Calculated properties

[r2SCAN+U] LiMnGaF₇ in C2: calculated Eg = 1.70 eV
[rev-vdW-DF2] KBe₄As₂Se₂ in Amm2: mean atomic volume = 21.1 Å^3/atom
[DFT (r2SCAN)] BaZnS2 in Pnma: density ρ = 4.46 g/cc, energy above the convex hull of competing phases = 28 meV per atom, E_coh per atom = 4.04 eV/atom
[hybrid DFT (HSE06)] K2Al2O3F2 in C2/m: calculated smallest direct band-gap energy Eg,dir = 5.83 eV
[DFT (r2SCAN)] Ag₃F₈ in P2₁/c: density ρ = 5.27 g/cc, energy above the convex hull of competing phases = 32 meV per atom, E_coh per atom = 2.61 eV/atom
[DFT (r2SCAN)] Yb₇Pb₃H₂ in I4/mmm: maximum magnetic moment on an individual atom = 0.15 μB, μ_0M_s = 0.01 T, magnitude of the spin polarization at the Fermi level = 60 %, energy of the lowest non-ferromagnetic order relative to the ferromagnetic state = 0.0 meV per magnetic atom
[hybrid DFT (HSE06)] RbSbSe in Pnma: calculated Eg = 1.07 eV
[DFT (r2SCAN)] RaPbO₃ in Imma: net magnetic moment μ = 0.00 Bohr magnetons per atom
[hybrid DFT (HSE06)] La₂PdPtBi₂ in P-4m2: calculated smallest direct band-gap energy Eg,dir = 0.27 eV, density ρ = 10.05 g/cc, energy above the convex hull of competing phases = 0 meV per atom
[r2SCAN+rVV10 (on a learned potential's structures, which DFT didn't relax again where its forces were small, with any size correction from that potential's own relaxations)] LiBeP in P4/nmm, ion: Li, by: vacancy, directions: 1: Li vacancy migration barrier along the lowest-energy path = 0.40 eV
[HSEsol] BaY₂Se₄ in P2/m: mean atomic volume = 31.4 Å^3/atom
[hybrid DFT (HSE06)] CuBe₂AlSe₄ in I-4: formation energy = -0.86 eV/atom
[r2SCAN+U] Li₃Fe₂O₅ in C2/m: density ρ = 4.02 g/cc
[hybrid DFT (HSE06)] Mg4P2Te in Fd-3m: calculated smallest direct band-gap energy Eg,dir = 2.21 eV
[r2SCAN+rVV10] SnBr₂ (tin(II) bromide) in C222₁: net magnetic moment μ = 0.00 Bohr magnetons per atom
[r2SCAN+U] Cs₂NaTiF₆ in C2/m: formation energy = -3.36 eV/atom